Simulation summary

Q: What does r²SCAN give for Ni2ZnB [C2/m]?
A: The calculated density is 8.15 g cm⁻³, the decomposition energy (negative if stable) is 1 meV/atom, the cohesive energy is 4.53 eV atom⁻¹ and the density of states at the Fermi level is 0.34 per eV per atom.

Task: estimate the AMSET without the carriers' screening of phonons (r2SCAN's bands fitted to HSE06's, with spin-orbit coupling) result for Mg3V2O8 [Cmce].
Answer: POP share of the total electron scattering rate at 900 K (pure crystal) 99 %, AMSET n-type PF_best/PF_worst at 900 K and the optimal doping for the best axis 3.5, AMSET power factor at 900 K and optimal electron doping along the most favourable axis 1.0 μW/(cm K²), AMSET n-type conductivity at 900 K for n = 10¹⁹ cm⁻³ 0.00 S/cm and electron drift mobility μ computed using AMSET at a carrier density of 10¹⁹ cm⁻³ and 900 K 0.0 cm²/(V s)

Q: What does Meep, on r2SCAN with the gap of HSE06 give for K2TeO3 [P-3]?
A: The efficiency of one zone of a flat lens at a wavelength of 365 nm is 36.9 %.

Q: What does HSE06 give for chalcopyrite LiGaTe2?
A: The phonon thermal conductivity along a at 300 K from the BTE with HSE06 force constants is 5.95 W/mK, the κ_L along b at 300 K (BTE, HSE06) is 5.95 W/mK, the lattice part of the thermal conductivity parallel to c at 300 K (Boltzmann transport theory, HSE06 hybrid DFT) is 8.44 W/mK, the cutoff MFP giving half of the total lattice thermal conductivity at 300 K by the BTE with the HSE06 hybrid functional is 137.6 nm, the κ_L,avg (300 K, isotopically pure, BTE, HSE06) is 7.00 W/mK and the 4ph share of the total scattering rate of heat-carrying phonons at 300 K (HSE06 phonon BTE) is 18.8 %.

Task: estimate the HSE06 result for Mg2HgZnS4 [Pmn21].
Answer: calculated lowest direct bandgap 2.87 eV

Q: What does r²SCAN give for YAgGa [C2/m]?
A: The calculated bandgap energy is 0.00 eV.

Task: estimate the r²SCAN result for In2GeS4 [C2/m].
Answer: average volume per atom 22.4 Å³ per atom

Q: What does r²SCAN give for the (11-1) surface of Bi3O5 [C2/m]?
A: The surface energy γ is 0.36 J/m².

Task: estimate the r2SCAN+rVV10 result for the (11-22) surface of EuGe2-type CaSi2.
Answer: work function Φ 3.50 eV

Q: What does r2SCAN+rVV10 give for CaZn2F6 [P-31m]?
A: The magnetic moment is 0.00 μB/atom.

Q: What does r2SCAN0 give for Ca3AgHf3F20 [P63/m]?
A: The E_form is -3.94 eV atom⁻¹.

Q: What does r²SCAN give for LaNi4Rh [Cmmm]?
A: The calculated density is 8.99 g cm⁻³, the decomposition energy (negative if stable) is 6 meV/atom, the cohesive energy is 4.94 eV atom⁻¹ and the density of states at the Fermi level is 0.76 per eV per atom.

Q: What does perturbation theory (r2SCAN) give for PbSnTe2 [R-3m]?
A: The electronic contribution to the dielectric constant as entered in AMSET is 33.4.

Task: estimate the r²SCAN result for Fe3Co4Si [R-3m].
Answer: magnetic moment 1.96 μB/atom

Q: What does Boltzmann equation in r2SCAN+rVV10 give for Ca3PbSe4 [Pmmm]?
A: The proportion of κ_L due to wave-like phonon tunnelling at 300 K (Boltzmann equation, r2SCAN) is 3.37 %, the lattice thermal conductivity anisotropy ratio κ_max/κ_min at 300 K (BTE, r2SCAN) is 1.55, the lattice thermal conductivity along the least conductive direction at 300 K (BTE, r2SCAN) is 3.98 W/mK, the r2SCAN Boltzmann-equation mean phonon linewidth relative to frequency at 300 K is 1.59 % and the mean κ_lat at T = 300 K obtained by solving the phonon Boltzmann equation with r2SCAN force constants is 4.88 W/mK.

Task: estimate the r2SCAN+rVV10 result for Gd5Ni2Sb [I4/mcm].
Answer: maximum atomic magnetic moment μ_max 7.38 μ_B, saturation magnetization 2.31 T, absolute spin polarisation at the Fermi level 43 % and min(E_non-FM) − E_FM 15 meV per magnetic atom

Task: estimate the PBEsol, on the structure from r2SCAN, of the electrons alone, at long wavelengths result for Mg3MnTe4 [I-42m].
Answer: PBEsol refractive index 2.501 and birefringence Δn calculated with PBEsol 0.007

Q: What does r2SCAN+rVV10 give for Y4Bi3Te [I4/mmm]?
A: The minimum directional plasma frequency is 3.30 eV, the max. eigenvalue of the ω_p tensor is 3.38 eV, the plasma frequency for light polarized along a is 3.38 eV, the unscreened plasma frequency along b is 3.38 eV, the ω_p (E ∥ c) is 3.30 eV and the rms electron velocity at the Fermi level is 7.20 10⁵ m/s.

Q: What does r²SCAN give for Ta3CoAl2C [Fd-3m]?
A: The width of the spectral range with hyperbolic behavior is 0.00 eV, the C* (CIE L*C*h) is 5, the perceptual lightness L* is 77.9, the color coordinate a* is 1, the CIELAB yellow-blue coordinate b* is 5 and the smallest principal plasma frequency ħω_p is 2.31 eV.

Task: estimate the HSE06 result for Ho2O2S [P-3m1] (remark: 4f levels left out).
Answer: calculated lowest direct bandgap 4.33 eV and calculated electronic band gap E_g with SOC included 4.05 eV

Q: What does r2SCAN+rVV10 give for TlAlTe2 [I4/mcm]?
A: The static dielectric constant is 28.4.

Q: What does r2SCAN, for the best-conducting or the mean polarisation give for 211 MAX phase Cr2AlC (remark: above a zero of ε1 at 1.01 eV that is too damped to count)?
A: The lowest plasmon energy (best-conducting or mean polarization) is 14.41 eV.

Task: estimate the r2SCAN, Reuss's bound at 300 K result for L12 MnNi3 [Pm-3m].
Answer: r2SCAN Reuss-averaged bulk modulus at 300 K 178.8 GPa

Task: estimate the HSE06 with spin-orbit coupling where it matters, at 300 K result for ZnGaPS [R3m].
Answer: electron density-of-states effective mass (HSE06) 0.79 m₀